Formula & Symmetry & System & Functional & Density of electronic states g(E) within roughly 0.4 eV on either side of the Fermi level [states/eV per atom] \\
\hline
tetragonal La$_{2}$TiIr$_{3}$Si$_{4}$ & #115 & neutral interstitial H (H$_\text{i}$), 30-atom cell & HISS & 0.454 \\